Simulation summary

BaMgSi (space group P4/nmm)
functional: HISS
density of states within about 0.2 eV of the Fermi level: 0.066 states/eV per atom

YNi₂B₂C (yttrium nickel borocarbide) (space group I4/mmm), -2.4% isotropic strain within the (100) plane
functional: r2SCAN+rVV10
density of states within about 0.2 eV of the Fermi level: 0.427 states/eV per atom